First-principles data

Compound  Symmetry  System  Theory  Remark  Calculated band gap [eV]
BSe  -  two-dimensional crystal, bilayer, 180° twist, Se above a hollow site  HSE06+D3  -  3.30
VRh  P4/mmm  -  r²SCAN  -  0.00
Ba2Zn  I4/mmm  -  HSE06  -  0.00
CoPd3  P63/mmc  -  HSE06  -  0.00
La2SeSF2  P21/m  2 + 2 superlattice  BLYP  -  1.43
ordered Ba$_{0.5}$Sr$_{0.5}$O  P-6m2  superlattice with 1/1 periodicity  WC  -  2.57
gamma′-Co$_3$Ta  -  -  HSE06  -  0.00
HfGeN2O  I4mm  -  PBEsol  doubtful: the gap is so narrow that the bands may be crossed or inverted  0.11
MgCaSbH  P-6m2  -  HSE06  -  1.57
Pb$_3$NBi  P6$_3$/mmc  -  r²SCAN  -  0.00
ordered Pd$_3$Se$_{0.5}$S$_{0.5}$  Amm2  superlattice with 1/1 periodicity  r²SCAN  -  0.00
ZnMgPN$_3$  Cm  superlattice with 1/1 periodicity  HSE06  -  4.28
Zr2Ta2FeCo  P4212  1 + 1 superlattice  PBEsol  -  0.00
ordered YIn$_{0.5}$Ga$_{0.5}$CO  P3m1  superlattice with 2/2 periodicity  SCAN  -  1.59
BaSrMg2Co2Ga4  P4/mmm  1 + 1 superlattice  HSE06  -  0.00
FeRuN4  P21212  2 + 2 superlattice  HSE06  -  0.00
CoFeZr$_4$  I422  -  HSE06  -  0.00
Cu$_2$MoTaTi$_2$  P4mm  superlattice with 1/1 periodicity  HSE06  -  0.00
CdAgCuAuSc$_4$  R-3m  superlattice with 2/2 periodicity  HSE12s  -  0.00
SiGeO4  I-4  1 + 1 superlattice  HSE06  doubtful: two programs disagree under PBEsol  6.83
Al$_2$GaInN$_3$P  R3m  superlattice with 1/1 periodicity  WC  -  0.00
WZr$_2$Ge$_2$  P4/mbm  -  LDA  -  0.00
RhIrMoTa  Pmmm  -  HSE12  -  0.00
ordered Hf$_{0.5}$Zr$_{0.5}$I$_2$Cl  Pm  superlattice with 2/2 periodicity  optPBE-vdW  doubtful: the cells may differ in a second way, such as a distortion that only some of them made, so their differences needn't come from the stated change  0.00